Simulation summary

formula; space group; functional; mean electron effective mass [m_e]
Be2Hg2Se3S; Pm; r2SCAN; 0.16